Cs2MoF5 (P4/mmm, #123) / DFT (r2SCAN) (remark: not the ground state; without LO-TO splitting) / highest zone-center phonon: 503 cm-1